According to ωB97M-V//r2SCAN+rVV10, the reaction Ru(tmm)(CO)3 → Ru(tmm)(CO)2* + CO (Ru(tmm)(CO)3 = tricarbonyl(trimethylenemethane)ruthenium) at a full inhibitor layer of butyltrihydroxysilane (bound by Si(nBu)(OH)3 + NH2* → SiC4H11O3* + NH3; 3.4 per nm²), less one molecule per cell, on NH2/NH-terminated amorphous Si3N4 (4.3 NH2/nm², 4.3 NH/nm²) (1.16 nm² cell) (remark: not checked against measurements; its edge-sharing tetrahedra may be unusually reactive; one patch of a glass that a learned potential made; the reference layer relaxed to a lower form; the slab has a lower form) has an ETS relative to the separated reactants of 1.20 eV, an activation energy Ea referenced to the adsorbed state of 2.00 eV, a ΔETS, inhibited minus uninhibited surface, each at its best site of 0.35 eV, a ΔE_rxn (separated reactants → adsorbed products) of 0.69 eV and an energy of the separated products relative to the separated reactants of 0.70 eV. According to HSE06-D3(BJ)//r2SCAN+rVV10, the reaction O-H* + Hf(OiPr)4 → O-Hf(OiPr)3* + iPrOH (Hf(OiPr)4 = tetraisopropoxohafnium) at a full inhibitor layer of bis(dimethylamino)dimethylsilane (bound by SiMe2(NMe2)2 + H* → SiC4H12N* + C2H7N; 2.1 per nm²), less one molecule per cell, on amorphous SiO2 surface with an OH density of 4.1 nm⁻² (1.45 nm² cell) (remark: not checked against measurements; an unconfirmed saddle; one patch of a glass that a learned potential made; the reference layer relaxed to a lower form; the slab has a lower form) has an ETS relative to the separated reactants of -1.01 eV and a ΔETS, inhibited minus uninhibited surface, each at its best site of 0.33 eV. According to r2SCAN+rVV10, the reaction O-[C3H9Si]* + MoF6 → O-MoF5* + [C3H9Si]F at a full inhibitor layer of (dimethylamino)trimethylsilane (bound by SiMe3(NMe2) + H* → SiC3H9* + C2H7N; 2.7 per nm²) on amorphous Al2O3 surface with an OH density of 7.2 nm⁻² (1.11 nm² cell) (remark: not checked against measurements; one patch of a glass that a learned potential made; the slab has a lower form) has an ETS relative to the separated reactants of 0.35 eV, an activation energy Ea referenced to the adsorbed state of 0.88 eV, a ΔE_rxn (separated reactants → adsorbed products) of -1.20 eV and an energy of the separated products relative to the separated reactants of -1.27 eV. At the r2SCAN+rVV10 level, the reaction MoCl5 → MoCl4* + Cl* at a full inhibitor layer of aniline (bound by aniline → C6H6N* + ½ H2; 1.9 per nm²) on bare Ru(0001) surface (1.57 nm² cell) (remark: not checked against measurements; an unconfirmed saddle; the inhibitors move aside, over an unknown barrier) shows an ETS relative to the separated reactants of -4.42 eV and a ΔETS, inhibited minus uninhibited surface, each at its best site of 1.40 eV. According to r2SCAN+rVV10, the reaction AcOH → C2H3O2* + H* (by C-H scission; AcOH = acetic acid) on bare W(110) surface (1.13 nm² cell) (remark: this method missed its lab check on barriers) has an ETS relative to the separated reactants of -1.29 eV.